perovskite BaZrO3 with 1 Sc for Zr and 1 Ta for Zr in 8 formula units, lowest arrangement found, stress-free, space group P4/mmm by HSE06 on r2SCAN+rVV10 geometries (remark: not checked against measurements; its symmetry isn't settled) -> calculated band gap 4.31 eV
B-diniobium pentoxide (space group C2/c), vanadium substitutional on Nb by DFT (r2SCAN) (remark: this charge state isn't settled) -> Bader charge of the V atom (defect charge +4) 2.31 e, Bader charge of the V atom (defect charge +2) 2.33 e